Compound & Space group & Method & Remark & Energy of mixing from K6B2AsP3 and K6B2Sb3As in the P1 structure [meV/atom] \\
\hline
triclinic K$_6$B$_2$Sb$_2$AsP & P1, No. 1 & PBEsol+D3(BJ) & doubtful: it includes the strain energy of another functional's geometry & -0.647 \\